{"compound": "isolated neutral Sn–I atom pair", "system": "lowest-energy state found, zero impact parameter, as a function of c.m. collision energy", "method": "scalar-relativistic CCSD(T)", "remark": "not checked against measurements", "minimum interatomic separation R_min in a collision at 1 eV [Å]": 2.099, "minimum interatomic separation R_min in a collision at 3 eV [Å]": 2.010, "minimum interatomic separation R_min in a collision at 10 eV [Å]": 1.822, "minimum interatomic separation R_min in a collision at 30 eV [Å]": 1.573, "minimum interatomic separation R_min in a collision at 100 eV [Å]": 1.267, "minimum interatomic separation R_min in a collision at 300 eV [Å]": 1.008}
{"compound": "amorphous InGaZnO4 of low density (5.53 g/cm³)", "system": "O atom (bonded to 3 In and 1 Zn; 2.88 Å from the defect) at an O vacancy holding one H (charge -1; as H on metal; the missing O was bonded to 3 In and 1 Ga; nearest metals Ga at 2.0 Å, In at 2.2 Å, In at 2.3 Å, In at 2.7 Å and In at 3.0 Å)", "method": "DFT (r2SCAN)", "remark": "such values missed their lab check; a learned potential made the glass; metals trap two of the electrons, and in HSE06 such forms are almost never as stable as charge +1", "nuclear quadrupole coupling constant C_Q of ¹⁷O [MHz]": 1.46, "EFG asymmetry parameter η": 0.67}
{"compound": "SiHMe3 adsorbed on bare Ti(0001)", "system": "0.84 intact molecules per nm²", "method": "rev-vdW-DF2", "remark": "the program warned about an electronic state; at best metastable, as a reacted form is lower in r2SCAN+rVV10", "min. d(H–Ti), adsorbate H to surface Ti [Å]": 2.11}
{"compound": "freestanding (100)-oriented nonpolar Pbcn HfO₂ thin film with a thickness of 4 cation layers", "system": "bare slab, Miller indices for a 4.9 × 5.7 × 5.2 Å cell", "method": "HSE06 on r2SCAN+rVV10 geometries", "remark": "not checked against measurements; the k-mesh can miss a band edge", "average ionization potential of the two surfaces [eV]": 8.44, "electron affinity χ (two-surface average) [eV]": 2.98, "computed electronic band gap (counting any surface states) [eV]": 5.47}
{"compound": "GaMe3 adsorbed on bare β-Si3N4(0001)", "system": "coverage 0.67 per nm², reacted: split into Ga (on N) and 3 × CH3 (on Si), 3 Ga-C bonds opened", "method": "r2SCAN+rVV10", "remark": "the surface is metastable, as it has a lower form", "E_ads,nl (nonlocal dispersion part of the adsorption energy) [eV]": -0.57}
{"compound": "a-InGaZnO (In:Ga:Zn = 1:2:1)", "system": "O atom (bonded to 2 Ga and 1 Zn at 1.84 to 1.99 Å), quenched, defect-free, sample ID 1", "method": "r2SCAN with semicore states", "remark": "such values missed their lab check; a learned potential made the glass", "nuclear quadrupole coupling constant C_Q of ¹⁷O [MHz]": 5.18}
{"compound": "clean (0001) facet of Ru", "system": "reaction Ru(tmm)(CO)3 → Ru(tmm)(CO)2* + CO* (Ru(tmm)(CO)3 = tricarbonyl(trimethylenemethane)ruthenium) at a full inhibitor layer of hexanethiol (bound by HexSH → C6H13S* + ½ H2; 5.7 per nm²), surface cell area 1.57 nm²", "method": "r2SCAN+rVV10", "remark": "not checked against measurements; a higher saddle may lie on the way; a spectator ligand has slipped on or left its metal; the inhibitors move aside, over an unknown barrier", "ΔETS (vs. separated reactants) [eV]": 1.82, "activation energy from the adsorbed state [eV]": 2.13, "ΔE‡ shift of the TS level by the inhibitor (inhibited − uninhibited, best site on each) [eV]": 5.75}
{"compound": "gaseous Rh(N2)", "system": "name: (dinitrogen)rhodium", "method": "ωB97M-V without VV10//ωB97X-D3(BJ)", "remark": "not checked against measurements", "mean static electronic polarizability ⟨α⟩ [Å³]": 7.78}
{"compound": "4H-silicon carbide", "system": "iron dopant on a silicon site (Fe_Si), 4H phase, 1×10²⁰ cm⁻³ defects on Si h sites, charge state +1, 1 unpaired spin each, without free-carrier scattering, orientationally averaged", "method": "HSE06 (partly with r2SCAN force constants) + T-matrix and Boltzmann transport", "remark": "the same calculation in r2SCAN missed its lab check on dopants that give free carriers; leaves out scattering by the defect's spin or reorientation; from a small supercell, whose images affect the defect strongly", "lattice thermal conductivity at 300 K with defect scattering from the mass difference only [W m-1 K-1]": 304}
{"compound": "the aqueous cleavage of the Hf-N bond of Hf(OH)3-NHHf(OH)3 (a cluster model of the oxidised surface of a nitride of Hf) by HF with H3O⁺", "system": "3 further explicit waters, etchant at 1 mol/L, its parts already together, a path on which the metal first binds the new group", "method": "ωB97M-V/C-PCM//B3LYP-D4", "remark": "this method missed its lab check; rough, as its top isn't a saddle; the metal has fewer neighbors than in many solids, so may react far more easily than its film; the metal may hold too few waters; ωB97M-V's barriers on metals are below measured ones; forms with a further bridge, which can be much lower, were left out", "ΔG‡(25 °C, largest rise from reactants or any earlier minimum) [kJ/mol]": 78.8, "common logarithm of the transition-state theory (TST) rate per bond per second with 1 molar pre-associated etchant at 25 °C": -1.0}
{"compound": "amorphous In-Ga oxide (In:Ga = 1:1)", "system": "O atom (bonded to 3 In; to 3 In and 1 Ga without the defect; 3.45 Å from the defect) at an O vacancy holding one H (charge -1; as H on metal; the missing O was bonded to 4 In; nearest metals In at 2.1 Å, In at 2.3 Å, In at 2.3 Å, In at 2.6 Å and Ga at 3.1 Å)", "method": "LAK on r2SCAN geometries", "remark": "such values missed their lab check; a learned potential made the glass; it may ionize in a larger cell; metals trap two of the electrons, and in HSE06 such forms are almost never as stable as charge +1", "nuclear quadrupole coupling constant C_Q of ¹⁷O [MHz]": 2.14}
{"compound": "amorphous SiO₂ with a surface OH density of 4.1 nm⁻²", "system": "band of the O-H stretch of weakly hydrogen-bonded OH bonded to Si (3 modes per cell) at the reacting site after the step O-H* + HfCl4 → O-HfCl3* + HCl, 1.5 nm² surface cell", "method": "DFT (PBEsol)", "remark": "not checked against measurements; one small patch, and a learned potential made the glass; the product may have lower forms", "surface-normal component of the infrared intensity per cell [km/mol]": 300}
{"compound": "Σ59 (553)[1-10] symmetric tilt grain boundary in bcc W", "method": "DFT (PBEsol)", "remark": "not checked against measurements", "work of separation, W_sep [J m-2]": 5.18}
{"compound": "the gas-phase dissociative ionization e⁻ + GeCl3(NHtBu) → GeCl2(NHtBu) + Cl⁺ + 2 e⁻", "method": "PBE0-D3(BJ)//ωB97X-D3(BJ)", "remark": "not checked against measurements", "thermochemical reaction threshold ΔE(0 K) [eV]": 16.74}
{"compound": "B19 AuCd", "space_group": "Pmma", "system": "axes b < a < c", "method": "PBEsol + Boltzmann transport with electron-phonon scattering", "remark": "the same calculation in r2SCAN missed its lab check", "electrical resistivity due to phonon scattering at 295 K, current along a [μΩ cm]": 5.25, "b-axis phonon-limited resistivity at 295 K [μΩ cm]": 6.45, "c-axis phonon-limited resistivity at 295 K [μΩ cm]": 6.41, "295 K lattice-scattering resistivity ρph (harmonic mean over the three principal axes) [μΩ cm]": 5.98, "phonon-limited electron mean free path at 295 K, calculated as ρλ divided by the phonon-limited resistivity [nm]": 15.1}
{"compound": "one Bi atom on free-standing single-layer h-BN with a tetravacancy (one N and its three neighbours) where O replaces each of the 6 rim atoms", "system": "adatom at its binding site", "method": "r2SCAN+rVV10", "remark": "this method missed its lab check", "atom–sheet distance, measured from the sheet's mid-plane [Å]": 2.72}